At the PET-OMat-S (machine-learned potential) level, Cd$_4$SnSe$_2$Te$_3$ in R$\bar{3}$m, no. 166 shows a formation energy of -0.35 eV per atom. According to SCAN, Pt5Sn2 in P4/mmm (remark: doubtful: it includes the strain energy of another functional's geometry) has a formation energy of -0.40 eV per atom. According to DFT-r2SCAN, La2PbTiO6 in R3 has a formation energy of -3.11 eV per atom. At the vdW-DF3-opt2 level, Zr$_4$WN$_4$ in I4/m, no. 87 (remark: doubtful: it includes the strain energy of another functional's geometry) shows a formation energy of -1.60 eV per atom. According to vdW-DF-cx, GePS in C2/m, no. 12 (remark: doubtful: it includes the strain energy of another functional's geometry) has a formation energy of 0.00 eV per atom. At the DFT-HSE06 level, LaRuCrSi$_2$ in I$\bar{4}$m2, no. 119 (remark: doubtful: it includes the strain energy of another functional's geometry) shows a formation energy of -0.72 eV per atom. At the SevenNet-0 (machine-learned potential) level, BaMnAs in P4/nmm, no. 129 (remark: doubtful: it relaxed to a cell whose proportions differ from the given one's by over 8%) shows a formation energy of -0.57 eV per atom. According to DFT-HSE06, Li$_2$HgGeS$_2$Se$_2$ in Fmm2, no. 42 has a formation energy of -0.79 eV per atom. According to DFT-r2SCAN, TlZnI3 in C2/m (remark: doubtful: it includes the strain energy of another functional's geometry) has a formation energy of -0.85 eV per atom. At the vdW-DF3-opt1 level, V$_2$Ir$_3$Hg in P4/mmm, no. 123 (remark: doubtful: it includes the strain energy of another functional's geometry) shows a formation energy of -0.27 eV per atom. At the TPSS level, Sc$_4$In$_3$N$_7$ in I4/mmm, no. 139 (I4/mmm ordering, 38% unlike pairs) (remark: doubtful: it includes the strain energy of another functional's geometry) shows a formation energy of -1.03 eV per atom. At the DFT-r2SCAN level, Sr$_2$CuP$_2$O$_8$ in C2/m, no. 12 shows a formation energy of -2.73 eV per atom. According to mBEEF, Ru$_3$Te$_2$ in R32, no. 155 has a formation energy of 0.26 eV per atom. According to DFT-PBEsol, Ce2CuRuSi2 in P-4m2 has a formation energy of -0.53 eV per atom. At the TPSS level, Hf$_3$TaSe$_8$ in P$\bar{3}$m1, no. 164 (remark: doubtful: it includes the strain energy of another functional's geometry) shows a formation energy of -1.21 eV per atom. At the GAM level, Mg$_4$Sn$_3$S$_7$ in Imm2, no. 44 (remark: doubtful: it includes the strain energy of another functional's geometry) shows a formation energy of -0.59 eV per atom. According to DFT-PBEsol, HfRu$_3$Si$_4$ in Pm, no. 6 has a formation energy of -0.51 eV per atom. According to DFT (LDA), GePb$_2$C$_2$Sn in I$\bar{4}$m2, no. 119 (remark: doubtful: it includes the strain energy of another functional's geometry) has a formation energy of 1.06 eV per atom. At the AM05 level, Hg5Al2 in C2/c (remark: doubtful: it includes the strain energy of another functional's geometry) shows a formation energy of -0.03 eV per atom. According to DFT-HSE06, Sr$_2$HfH$_8$ in C2/m, no. 12 (remark: doubtful: it includes the strain energy of another functional's geometry) has a formation energy of -0.26 eV per atom. At the DFT-r2SCAN level, LiHg$_2$TlTe$_4$ in I$\bar{4}$2m, no. 121 shows a formation energy of -0.39 eV per atom. At the DFT-HSE06 level, Zr2V2SiGe in I4mm (remark: doubtful: it includes the strain energy of another functional's geometry) shows a formation energy of -0.84 eV per atom. At the OFR2 level, Sr2TiBiO6 in R-3 (remark: doubtful: it includes the strain energy of another functional's geometry) shows a formation energy of -2.53 eV per atom. According to SCAN, InGaAlP$_3$ in I4mm, no. 107 (remark: doubtful: it includes the strain energy of another functional's geometry) has a formation energy of -0.14 eV per atom. At the DFT-PBEsol level, Ca$_2$Au$_4$Zn$_3$Ga in P$\bar{4}$m2, no. 115 shows a formation energy of -0.49 eV per atom. According to r2SCAN+rVV10, Sc4PtNi2Sn in R-3m has a formation energy of -0.72 eV per atom. According to SevenNet-0 (machine-learned potential), BaBi$_4$O$_6$Br$_2$ in I4/mmm, no. 139 (remark: doubtful: it includes the strain energy of another functional's geometry) has a formation energy of -1.41 eV per atom. According to DFT-r2SCAN, Y$_2$Co$_4$SiGe in Amm2, no. 38 (FM spin arrangement) (remark: doubtful) has a formation energy of -0.47 eV per atom. At the r2SCAN+rVV10 level, Ga$_4$Al$_4$N$_5$As$_3$ in P3m1, no. 156 (remark: doubtful: it includes the strain energy of another functional's geometry) shows a formation energy of -0.57 eV per atom. At the DFT-PBEsol level, PbMoSe$_4$ in P$\bar{1}$, no. 2 shows a formation energy of -0.33 eV per atom. At the PET-OMat-S (machine-learned potential) level, CoPt$_6$Fe$_5$ in Cmmm, no. 65 shows a formation energy of -0.22 eV per atom. At the SevenNet-l3i5 (machine-learned potential) level, HfTi$_4$C$_5$ in R$\bar{3}$m, no. 166 shows a formation energy of -0.90 eV per atom.